DFT results

a-Ga-Zn-O (cation ratio Ga:Zn = 1:2), O atom (bonded to 1 Ga and 3 Zn; 3.99 Å from the defect) at interstitial H (charge +1; as a hydroxyl; nearest metals Zn at 2.4 Å, Ga at 2.4 Å, Zn at 2.5 Å, Zn at 2.7 Å and Ga at 2.9 Å) by r2SCAN (remark: such values missed their lab check; a learned potential made the glass) => ¹⁷O QCC (C_Q) 1.83 MHz, EFG asymmetry parameter η 0.52
melt-quenched amorphous InGaZnO4 (quench rate 3 K/ps), O atom (bonded to 1 In, 1 Ga and 1 Zn; 3.62 Å from the defect) at interstitial H (charge +1; as a hydroxyl; nearest metals Ga at 2.4 Å, Zn at 2.5 Å, In at 2.9 Å, Zn at 3.0 Å and Ga at 3.3 Å) by HSE06 on r2SCAN geometries (remark: such values missed their lab check; a learned potential made the glass) => ¹⁷O QCC (C_Q) 6.20 MHz
a-InGaZnO (In:Ga:Zn = 5:1:6), O atom (bonded to 1 Ga and 2 Zn at 1.81 to 1.94 Å), defect-free, quenched sample 6 by LAK on r2SCAN geometries (remark: such values missed their lab check; a learned potential made the glass) => ¹⁷O QCC (C_Q) 3.63 MHz
amorphous In-Ga oxide (In:Ga = 2:1), O atom (bonded to 2 In and 1 Ga at 1.87 to 2.14 Å) (the higher in coupling of 2 such), defect-free, quenched sample 8 by r2SCAN with semicore states (remark: such values missed their lab check; a learned potential made the glass) => ¹⁷O QCC (C_Q) 3.91 MHz
a-In-Ga-O (cation ratio In:Ga = 1:5), O atom (bonded to 1 In and 2 Ga; 3.97 Å from the defect) at an O vacancy holding one H (charge -1; as H on metal; the missing O was bonded to 3 Ga; nearest metals Ga at 1.6 Å, Ga at 1.8 Å, Ga at 2.5 Å, Ga at 3.4 Å and Ga at 3.6 Å) by HSE06 on r2SCAN geometries (remark: such values missed their lab check; a learned potential made the glass; metals trap two of the electrons, and in HSE06 such forms are almost never as stable as charge +1) => ¹⁷O QCC (C_Q) 6.17 MHz
a-InGaZnO (In:Ga:Zn = 1:3:6), O atom (bonded to 2 Ga and 1 Zn; 3.45 Å from the defect) at interstitial H (charge -1; as H on metal; nearest metals Zn at 1.6 Å, In at 2.2 Å, Zn at 2.6 Å, Ga at 2.7 Å and Ga at 3.1 Å) by r2SCAN (remark: such values missed their lab check; a learned potential made the glass; usually not the lowest form at this charge; includes a lasting rearrangement of the glass) => ¹⁷O QCC (C_Q) 4.74 MHz, EFG asymmetry parameter η 0.79
amorphous Ga-Zn oxide (Ga:Zn = 2:1), O atom (bonded to 3 Ga; 3.08 Å from the defect) at an O vacancy (charge 0; the missing O was bonded to 2 Ga and 1 Zn; nearest metals Ga at 1.4 Å, Zn at 1.7 Å, Ga at 1.8 Å, Zn at 3.3 Å and Ga at 3.5 Å) by r2SCAN (remark: such values missed their lab check; a learned potential made the glass) => ¹⁷O QCC (C_Q) 4.15 MHz, EFG asymmetry parameter η 0.77
a-In-Zn-O (cation ratio In:Zn = 1:1), O atom (bonded to 1 In and 3 Zn; 3.42 Å from the defect) at interstitial H (charge +1; as a hydroxyl; nearest metals In at 2.4 Å, Zn at 2.4 Å, In at 2.7 Å, Zn at 2.7 Å and In at 2.7 Å) by HSE06 on r2SCAN geometries (remark: such values missed their lab check; a learned potential made the glass; the sign means little, as η is near 1) => ¹⁷O QCC (C_Q) 2.62 MHz
a-InGaZnO (In:Ga:Zn = 1:1:2), O atom (bonded to 2 In and 2 Zn at 1.98 to 2.18 Å), defect-free, quenched sample 8 by r2SCAN with semicore states (remark: such values missed their lab check; a learned potential made the glass) => ¹⁷O QCC (C_Q) -2.46 MHz
amorphous In-Ga oxide (In:Ga = 1:1), O atom (bonded to 3 In and 1 Ga; 2.85 Å from the defect) at an O vacancy with one H 3.2 Å away (charge -1; as H on metal; the missing O was bonded to 1 In and 2 Ga; the metals nearest to the vacant site are In at 1.7 Å, Ga at 1.7 Å, Ga at 2.2 Å, Ga at 2.6 Å and Ga at 3.5 Å) by HSE06 on r2SCAN geometries (remark: such values missed their lab check; a learned potential made the glass; metals trap two of the electrons, and in HSE06 such forms are almost never as stable as charge +1; includes a lasting rearrangement of the glass) => ¹⁷O QCC (C_Q) -2.59 MHz
a-In-Zn-O (cation ratio In:Zn = 1:5), O atom (bonded to 2 In and 2 Zn; 2.81 Å from the defect) at an O vacancy holding one H (charge +1; as H on metal; the missing O was bonded to 2 In and 2 Zn; nearest metals Zn at 1.9 Å, In at 2.2 Å, In at 2.4 Å, Zn at 2.7 Å and Zn at 3.6 Å) by LAK on r2SCAN geometries (remark: such values missed their lab check; a learned potential made the glass) => ¹⁷O QCC (C_Q) -3.01 MHz
a-In-Ga-O (cation ratio In:Ga = 1:2), O atom (bonded to 3 Ga at 1.80 to 1.98 Å), defect-free, quenched sample 4 by LAK on r2SCAN geometries (remark: such values missed their lab check; a learned potential made the glass) => ¹⁷O QCC (C_Q) 4.30 MHz
a-Ga-Zn-O (cation ratio Ga:Zn = 1:1), O atom (bonded to 2 Ga and 1 Zn at 1.86 to 1.96 Å), defect-free, quenched sample 5 by r2SCAN with semicore states (remark: such values missed their lab check; a learned potential made the glass; the sign means little, as η is near 1) => ¹⁷O QCC (C_Q) 3.29 MHz
a-In-Zn-O (cation ratio In:Zn = 5:1), O atom (bonded to 3 In at 2.09 to 2.19 Å) (the lower in coupling of 2 such), defect-free, quenched sample 7 by r2SCAN with semicore states (remark: such values missed their lab check; a learned potential made the glass) => ¹⁷O QCC (C_Q) -2.67 MHz
a-InGaZnO (In:Ga:Zn = 10:1:1), O atom (bonded to 3 In and 1 Zn; 2.80 Å from the defect) at interstitial H (charge -1; as H on metal; nearest metals Ga at 1.6 Å, In at 2.9 Å, In at 3.1 Å, Zn at 3.2 Å and In at 3.3 Å) by HSE06 on r2SCAN geometries (remark: such values missed their lab check; a learned potential made the glass; the structure isn't a minimum in HSE06; usually not the lowest form at this charge) => ¹⁷O QCC (C_Q) 2.88 MHz
amorphous In-Ga-Zn oxide (In:Ga:Zn = 1:4:1), O atom (bonded to 1 In and 2 Ga; 2.87 Å from the defect) at an O vacancy holding one H (charge -1; as H on metal; the missing O was bonded to 1 In, 2 Ga and 1 Zn; nearest metals Zn at 2.1 Å, In at 2.2 Å, Ga at 2.2 Å, Ga at 2.8 Å and Zn at 3.1 Å) by LAK on r2SCAN geometries (remark: such values missed their lab check; a learned potential made the glass; it may ionize in a larger cell; metals trap two of the electrons, and in HSE06 such forms are almost never as stable as charge +1) => ¹⁷O QCC (C_Q) 3.45 MHz
amorphous In-Ga-Zn oxide (In:Ga:Zn = 2:1:3), O atom (bonded to 3 In and 1 Zn; 3.81 Å from the defect) at an O vacancy holding one H (charge +1; as H on metal; the missing O was bonded to 2 In and 2 Zn; nearest metals Zn at 2.0 Å, In at 2.1 Å, In at 2.4 Å, Zn at 2.5 Å and Zn at 3.5 Å) by LAK on r2SCAN geometries (remark: such values missed their lab check; a learned potential made the glass) => ¹⁷O QCC (C_Q) 2.12 MHz
a-In-Zn-O (cation ratio In:Zn = 2:1), O atom (bonded to 2 In and 2 Zn; 2.88 Å from the defect) at an O vacancy holding one H (charge -1; as H on metal; the missing O was bonded to 3 In; nearest metals In at 1.8 Å, In at 2.0 Å, In at 3.0 Å, In at 3.5 Å and Zn at 3.5 Å) by HSE06 on r2SCAN geometries (remark: such values missed their lab check; a learned potential made the glass; it may ionize in a larger cell; metals trap two of the electrons, and in HSE06 such forms are almost never as stable as charge +1; includes a lasting rearrangement of the glass; the sign means little, as η is near 1) => ¹⁷O QCC (C_Q) -2.42 MHz
a-Ga-Zn-O (cation ratio Ga:Zn = 1:5), O atom (bonded to 4 Zn; 2.42 Å from the defect) at an O vacancy holding one H (charge -1; as H on metal; the missing O was bonded to 1 Ga and 3 Zn; nearest metals Ga at 1.7 Å, Zn at 1.8 Å, Zn at 2.3 Å, Zn at 2.6 Å and Zn at 3.1 Å) by r2SCAN (remark: such values missed their lab check; a learned potential made the glass; it may ionize in a larger cell; metals trap two of the electrons, and in HSE06 such forms are almost never as stable as charge +1; the sign means little, as η is near 1) => ¹⁷O QCC (C_Q) 1.37 MHz, EFG asymmetry parameter η 0.96
amorphous In-Ga-Zn oxide (In:Ga:Zn = 4:1:1), O atom (bonded to 1 In, 1 Ga and 1 Zn at 1.83 to 2.09 Å), defect-free, quenched sample 7 by LAK on r2SCAN geometries (remark: such values missed their lab check; a learned potential made the glass) => ¹⁷O QCC (C_Q) 4.33 MHz
a-InGaZnO (In:Ga:Zn = 3:1:1), O atom (bonded to 2 In and 2 Ga; 2.50 Å from the defect) at an O vacancy with one H 2.8 Å away (charge -1; as H on metal; the missing O was bonded to 3 In and 1 Ga; the metals nearest to the vacant site are Ga at 1.4 Å, In at 2.0 Å, In at 2.5 Å, In at 3.6 Å and Ga at 3.9 Å) by HSE06 on r2SCAN geometries (remark: such values missed their lab check; a learned potential made the glass; metals trap two of the electrons, and in HSE06 such forms are almost never as stable as charge +1) => ¹⁷O QCC (C_Q) 2.39 MHz
a-In-Zn-O (cation ratio In:Zn = 1:2), O atom (bonded to 2 In and 2 Zn; 2.91 Å from the defect) at an O vacancy holding one H (charge +1; as H on metal; the missing O was bonded to 1 In and 3 Zn; nearest metals Zn at 1.9 Å, Zn at 2.0 Å, In at 2.3 Å, Zn at 2.6 Å and Zn at 3.4 Å) by HSE06 on r2SCAN geometries (remark: such values missed their lab check; a learned potential made the glass) => ¹⁷O QCC (C_Q) 2.45 MHz
In2O3 (amorphous), O atom (bonded to 4 In; 3.64 Å from the defect) at an O vacancy (charge +2; the missing O was bonded to 3 In; nearest metals In at 2.3 Å, In at 2.4 Å, In at 3.3 Å, In at 3.4 Å and In at 4.0 Å) by r2SCAN (remark: such values missed their lab check; a learned potential made the glass; includes a lasting rearrangement of the glass) => ¹⁷O QCC (C_Q) -2.02 MHz, EFG asymmetry parameter η 0.79
a-InGaZnO (In:Ga:Zn = 1:1:4), O atom (bonded to 4 Zn; 3.26 Å from the defect) at an O vacancy with one H 2.9 Å away (charge -1; as H on metal; the missing O was bonded to 4 Zn; the metals nearest to the vacant site are Zn at 1.1 Å, Zn at 1.6 Å, Zn at 2.2 Å, Zn at 3.2 Å and Zn at 3.3 Å) by LAK on r2SCAN geometries (remark: such values missed their lab check; a learned potential made the glass; metals trap two of the electrons, and in HSE06 such forms are almost never as stable as charge +1; includes a lasting rearrangement of the glass) => ¹⁷O QCC (C_Q) -2.08 MHz